DFT results

HSE06 gives a substitutional yttrium impurity at the hafnium site (Y_Hf) in a sheet of HfTeSe4 (25% Y) a theoretical widest gap in the density of states around EF of 1.516 eV and a theoretical energy gap between occupied and unoccupied states of 0.000 eV.